Simulation summary

TiSiC2 (P-6m2) by LDA → N(E) within ~0.2 eV of EF 0.113 states/eV per atom
AgTe (P63mc, hexagonal) by PBE → N(E) within ~0.2 eV of EF 0.785 states/eV per atom, average electron speed at the Fermi level 4.753 10⁵ m/s, ΔE relative to Pnma 118.0 meV per atom
Ag2HgO2 (I4/mmm), on the lattice of K2HgO2 by r2SCAN (remark: doubtful) → N(E) within ~0.2 eV of EF 0.132 states/eV per atom
Cu3LiNi3Sn (Amm2, orthorhombic), (100) biaxial strain, ε = -2.4% by MS2 → N(E) within ~0.2 eV of EF 0.477 states/eV per atom
ordered Zr0.5Ti0.5N (P4/mmm, tetragonal), (100) biaxial strain, ε = +0.75% by PBEsol → N(E) within ~0.2 eV of EF 0.411 states/eV per atom, average electron speed at the Fermi level 7.381 10⁵ m/s, strain energy Es 2.103 meV per atom, average of the two in-plane principal stresses (tension taken as positive) 4.091 GPa
PtSeTe (P3m1, trigonal), [1-100] axis strained by +2%, remaining dimensions unchanged by r2SCAN+D3(BJ) → N(E) within ~0.2 eV of EF 0.288 states/eV per atom, average electron speed at the Fermi level 4.944 10⁵ m/s, strain energy Es 4.730 meV per atom, uniaxial tensile stress (negative in compression) 3.348 GPa
Mo2P4TaW (P-6m2, hexagonal) by PBE → N(E) within ~0.2 eV of EF 0.817 states/eV per atom
NbVMn (Imma) by r2SCAN (remark: doubtful) → N(E) within ~0.2 eV of EF 0.725 states/eV per atom, degree of spin polarisation around EF 34.90 %, largest on-site spin moment 2.123 μB